First-principles data

- cubic Al2NiPt in Pm-3m, No. 221: PBEsol mean atomic volume 13 A^3/atom
- monoclinic RhCs3ClF5 in Cm, No. 8, lattice parameters set to Rb3RhClF5 values: LDA computed bandgap energy 1.7 eV
- tetragonal Cu8V in I4/mmm, No. 139, uniaxial strain ε = +3% along [001]: PBEsol (remark: not the ground state) cell parameter a 7.521 Å, c-axis length 3.735 Å, mass per unit volume 8.793 g/cm^3, mean NN distance 2.491 Å, shortest Cu–X distance (X in the first shell) 2.478 Å, distance from copper to the furthest atom in its first coordination sphere 2.586 Å
- Mg4La2PtAg in Amm2: PBEsol Debye temperature ΘD from the average sound velocity 246.9 K
- tetragonal Zn2Pt2Sm in P4/mmm, No. 123: optPBE-vdW density of states N(E) averaged over approximately EF ± 0.2 eV 3.496 states/eV per atom, spin polarisation near the Fermi level 90.27 %, largest single-site spin moment (m_max) 5.438 μ_B
- orthorhombic CoFeMn2 in Amm2, No. 38, biaxially strained by +0.5% in the (001) plane: PET-MAD-S 1.6 (machine-learned potential) strain energy 0.792 meV per atom, direction-averaged in-plane stress σip (positive for tension) 2.404 GPa
- triclinic Au3CuNi2Pt6Ir4 in P1, No. 1: PBEsol density of states N(E) averaged over approximately EF ± 0.4 eV 1.178 states/eV per atom
- RuNi5Cu4 in P4/mmm: r2SCAN density of states N(E) averaged over approximately EF ± 0.2 eV 1.165 states/eV per atom
- tetragonal Hf3Pb4O10 in I4/mmm, No. 139: PBEsol (remark: without LO-TO splitting) highest Γ-point phonon frequency 751 cm-1
- triclinic Ru2P2SeS in P-1, No. 2, P-1 ordered phase, 57% dissimilar pairs: HSE06 cell parameter a 5.780 Å, cell length b 5.864 Å, c-axis length 11.66 Å, mass per unit volume 6.773 g/cm^3, mean NN distance 2.298 Å
- Ir3Co4 in Immm: r2SCAN magnetic moment per atom 1.5 Bohr magnetons per atom
- trigonal Pd2MoTi3 in P-3m1, No. 164, at a pressure of 12 GPa: r2SCAN cell parameter a 4.367 Å, c-axis length 10.63 Å, mass per unit volume 8.555 g/cm^3, mean NN distance 2.619 Å, shortest Pd–X distance (X in the first shell) 2.615 Å, distance from palladium to the furthest atom in its first coordination sphere 2.702 Å